{"compound": "monoclinic BiGaSe₃", "space_group": "Pm", "method": "HSE06+D3", "magnetic moment [μB/atom]": 0.00}
{"compound": "orthorhombic KPd₂Sb", "space_group": "Pnma", "method": "DFT-r2SCAN", "formation enthalpy [eV/atom]": -0.42}
{"compound": "ZrNiAl-type HfRuP", "system": "(101̄1) surface", "method": "RPA, on RPBE's structures", "CO adsorption energy (RPA) [eV]": -2.89}
{"compound": "Zr27AsTe26", "space_group": "P-6m2", "system": "(11-20) surface", "method": "DFT-r2SCAN", "work function Φ [eV]": 3.70}
{"compound": "monoclinic Cu₂ZrSe₂S", "space_group": "C2/m", "method": "DFT-r2SCAN", "mass density [g cm⁻³]": 5.50, "energy relative to competing phases [meV per atom]": -5, "atomisation energy per atom [eV/atom]": 4.52}
{"compound": "orthorhombic Ca₃Ga₃Si₂", "space_group": "Cmcm", "system": "(010) surface", "method": "DFT-r2SCAN", "work function Φ [eV]": 3.28}
{"compound": "trigonal NbRu₁₅B₂₄", "space_group": "P3m1", "method": "DFT-r2SCAN", "rigidity modulus [GPa]": 191, "modulus of elasticity in tension [GPa]": 475}
{"compound": "cubic PbTiO₃", "space_group": "Pm3̄m", "method": "B3LYP", "calculated band gap Eg [eV]": 3.15}
{"compound": "rhombohedral ZrGeO₃", "space_group": "R3̄", "method": "r2SCAN+U+rVV10", "E_exf per unit area [meV/Å²]": 15.01}
{"compound": "trigonal Cu₁₂NbO₄(PO₄)₃", "space_group": "P3m1", "method": "DFT-r2SCAN", "r2SCAN electronic dielectric constant": 5.16}
{"compound": "cubic Sr₁₅PbCo₈Nb₈O₄₈", "space_group": "F4̄3m", "method": "r2SCAN+U", "volume per atom [Å³ per atom]": 11.8}
{"compound": "orthorhombic Sr₄Pd₃Zn", "space_group": "Pmm2", "system": "neutral strontium monovacancy (VSr)", "method": "r2SCAN+rVV10", "change in net spin moment caused by a single vacancy [μB]": 0.00}
{"compound": "orthorhombic Hf₄N", "space_group": "Cmce", "method": "DFT-r2SCAN", "rigidity modulus [GPa]": 85, "modulus of elasticity in tension [GPa]": 211}
{"compound": "tetragonal Nb₃As", "space_group": "P4₂/n", "system": "(130) surface", "method": "r2SCAN+rVV10", "surface energy [J m-2]": 2.30}
{"compound": "LaPdIn5", "space_group": "P4/mmm", "method": "DFT-r2SCAN", "magnetic moment [μB/atom]": 0.00}
{"compound": "Heusler Co₂TiAl", "method": "DFT-r2SCAN", "rigidity modulus [GPa]": 123, "modulus of elasticity in tension [GPa]": 299}
{"compound": "triclinic In₈Rh(PF₆)₇F₆", "space_group": "P1", "system": "(011̄) surface", "method": "DFT-r2SCAN", "remark": "perhaps lowered by a distortion", "surface energy [J m-2]": 0.15}
{"compound": "triclinic CoFeTi₄S₈", "space_group": "P1̄", "method": "DFT-r2SCAN", "magnetic moment [μB/atom]": 0.25}
{"compound": "monoclinic HfO₂", "space_group": "P2₁/c", "system": "carbon at the oxygen position (CO)", "method": "the study of a defect (r2SCAN, along one configuration coordinate)", "full width at half maximum of the defect emission at 300 K [eV]": 0.72, "Huang-Rhys factor of the defect": 13.3}
{"compound": "L10-ordered FeAu", "system": "(201) surface", "method": "DFT-r2SCAN", "surface energy [J m-2]": 1.41}
{"compound": "ThAu2In", "space_group": "Fm-3m", "method": "DFT-PBEsol", "rigidity modulus [GPa]": 25, "modulus of elasticity in tension [GPa]": 71}
{"compound": "tetragonal SrMo₂O₄", "space_group": "I4₁/amd", "method": "r2SCAN+U", "volume per atom [Å³ per atom]": 14.5}
{"compound": "tetragonal ordered InSb₀.₅P₀.₅", "space_group": "P4̄m2", "system": "(112) surface", "method": "HSE06, as a correction to r2SCAN+rVV10", "HSE06 ionization potential of the most stable surface [eV]": 4.91, "electron affinity χ calculated with HSE06 [eV]": 4.39}
{"compound": "TlSn2Br5", "space_group": "I4/mcm", "method": "r2SCAN+rVV10", "calculated band gap Eg [eV]": 2.51}
{"compound": "monoclinic Ca₈Mn₁₅CoSb₁₆", "space_group": "Cm", "method": "r2SCANh", "volume per atom [Å³ per atom]": 26.7}
{"compound": "tetragonal MgIn₂Te₄", "space_group": "I4̄", "method": "r2SCANh", "volume per atom [Å³ per atom]": 36.0}
{"compound": "CrB-type ScSi", "system": "fluorine at an interstitial site (Fᵢ)", "method": "revTPSS", "Eb of one added F atom [eV]": 3.10, "volume occupied by a single inserted F atom [Å³]": 7.6, "change in total cell magnetisation on addition of one fluorine atom [μB]": 0.00}
{"compound": "Th2AsON", "space_group": "P3m1", "method": "DFT-HSE06", "calculated smallest valence-to-conduction band separation at the same k-point [eV]": 1.72, "calculated fundamental gap including spin–orbit effects [eV]": 1.37}
{"compound": "cubic Lu₂Ru₂O₇", "space_group": "Fd3̄m", "method": "DFT-r2SCAN", "mass density [g cm⁻³]": 8.69, "energy relative to competing phases [meV per atom]": -16, "atomisation energy per atom [eV/atom]": 6.16}
{"compound": "rhombohedral Na₃AuSe₂", "space_group": "R3̄c", "method": "r2SCAN+rVV10", "magnetic moment [μB/atom]": 0.00}
{"compound": "BaCa2Al2Si2", "space_group": "Immm", "system": "(001) surface", "method": "DFT-r2SCAN", "work function Φ [eV]": 2.47}
{"compound": "monoclinic MgFeP₄O₁₂", "space_group": "C2/c", "method": "r2SCAN+U", "rigidity modulus [GPa]": 43, "modulus of elasticity in tension [GPa]": 106}